DFT results

Zr2TaSi2 (P4/mbm), (100) facet, 13.7 Å thick film | r2SCAN+SOC | density of states within about 0.2 eV of the Fermi level 0.713 states/eV per atom
Ta2MnRu (P4/mmm), (110) facet, 8.7 Å thick film | LDA (VWN) | density of states within about 0.2 eV of the Fermi level 0.695 states/eV per atom | largest spin moment on one atom 0.000 μB